Simulation summary

crystal, space group, case, functional, remark, heat of formation [eV per atom]
Ag4SSe4Si2Te, "Pmc2_1, #26", 2 + 2 superlattice, mBEEF, doubtful: it includes the strain energy of another functional's geometry, -0.27